Calculations on Cd2HgZnSe2S2 (Pmm2) with DD-r²SCANH yield a calculated VBM–CBM gap of 1.66 eV. Calculations on Hf2TiPt9 (P-3m1) (-2.25% biaxial strain in the (0001) plane) with HISS yield a calculated VBM–CBM gap of 0.00 eV.